Calculated properties

ordered Cd0.2Hg0.4Zn0.4S (space group R3m) by HISS+SOC -> calculated smallest direct gap 1.941 eV, hole mass (harmonic mean over directions) 0.373 m_e
chalcopyrite ZnGeSb2 (space group I-42d) by TM -> calculated smallest direct gap 0.195 eV
Be2CdZn2S5 (space group R3m), (11-20) biaxial strain, ε = +2% by M06-SX -> calculated smallest direct gap 3.113 eV
ordered Mg0.5Hg0.5O (space group R-3m) by DFT-HSE06 -> calculated smallest direct gap 3.679 eV
SrO3 (space group Aea2), [100], [010] shear strain component = +3% by DFT-PBEsol -> calculated smallest direct gap 2.253 eV
Mg5ZnO6 (space group P-6m2), ε_biax = +2% in the (11-20) plane, all other strains zero by DFT-HSE06 -> calculated smallest direct gap 4.353 eV
Pb2MgN6C6O6 (space group R-3), at the lattice parameters of Ba2MgN6C6O6 by BLYP -> calculated smallest direct gap 3.786 eV
InScO3 (space group R32) by DFT-HSE06 -> calculated smallest direct gap 4.741 eV